DFT results

compound  symmetry  method  density of states within about 0.2 eV of the Fermi level [states/eV per atom]
orthorhombic ScGeSe₃  Cmc2₁, #36  r²SCAN+rVV10  0.232